DFT results

We ran r²SCAN on the (001) facet of YScIr (space group Pnma) (12.8 Å thick film) and found that its surface formation energy is 1.20 J m⁻².